When BaMg2Ni (Cmcm) is calculated with DFT-r2SCAN, the elastic tensor component C11 is 54.8 GPa, the elastic tensor component C12 is 21.4 GPa, the elastic tensor component C13 is 30.5 GPa, the elastic tensor component C22 is 37.7 GPa, the elastic tensor component C23 is 16.2 GPa and the elastic tensor component C33 is 55.0 GPa. When strontium hexahydroxozincate (Sr2Zn(OH)6) (P2_1/c) is calculated with DFT-r2SCAN, the elastic tensor component C44 is 43.9 GPa, the elastic tensor component C55 is 35.1 GPa, the elastic tensor component C66 is 34.2 GPa, the elastic tensor component C15 is -4.4 GPa, the elastic tensor component C25 is -6.9 GPa and the elastic tensor component C35 is 0.5 GPa. When BaSrZn2O2Te2 (P3m1) is calculated with DFT-r2SCAN, the elastic tensor component C11 is 93.8 GPa, the elastic tensor component C12 is 43.4 GPa, the elastic tensor component C13 is 26.2 GPa, the elastic tensor component C33 is 72.8 GPa, the elastic tensor component C44 is 22.9 GPa and the elastic tensor component C14 is -2.2 GPa. When ScMgPtGa (F-43m) is calculated with DFT-r2SCAN, the elastic tensor component C11 is 127 GPa, the elastic tensor component C12 is 95.6 GPa and the elastic tensor component C44 is 68.0 GPa.